trilead tetraoxide(1 0 0) in No. 55 (10.2 Å slab) was studied in PBEsol, where its ionization energy equals 6.1 eV.

cadmium carbodiimide(11-20) in No. 166 (5.3 Å slab) was studied in r2SCAN+D3(BJ), where its ionization energy equals 5.1 eV.

Within r2SCAN+rVV10, an atomically thin sheet of Ge$_{2}$O$_{3}$ in No. 148 (2L) is found to have an ionization energy of 6.0 eV.

Within HISS, the neutral Se vacancy (next to 2 Ge and 1 Sn) in a sheet of Ge$_{6}$SnSe$_{8}$ (simulation box of 30 atoms) is found to have an ionization energy of 5.8 eV.

A sheet of Ga2SeS in Pmn21 (2 layers) was studied in HSE06+D3, where its ionization energy equals 6.2 eV.

Within HISS, Fr$_{2}$SnI$_{4}$(1 0 0) in No. 139 (15.3 Å slab) is found to have an ionization energy of 5.3 eV.

An atomically thin sheet of ordered MoS$_{0.5}$SeTe$_{0.5}$ in No. 12 (1L nanosheet) was studied in HSEsol (remark: doubtful), where its ionization energy equals 5.3 eV.

Within HSE06, the (100) surface of YSc2N3 in Pmmn (4.9 Å film) is found to have an ionization energy of 2.9 eV.

Within HSE06, cerous bromide(0001) in No. 176 (12.9 Å slab) is found to have an ionization energy of 7.2 eV.

Within HSE06, ordered Mg$_{0.2}$Hg$_{0.4}$Zn$_{0.4}$Te(11-20) in No. 160 (8.9 Å slab) is found to have an ionization energy of 5.7 eV.

The (110) surface of La3CuO6 in P2/m (9.5 Å film) was studied in r2SCAN+D3(BJ)-ATM, where its ionization energy equals 5.3 eV.

CsInBiH(11-20) in No. 156 (9.5 Å slab) was studied in WC, where its ionization energy equals 3.7 eV.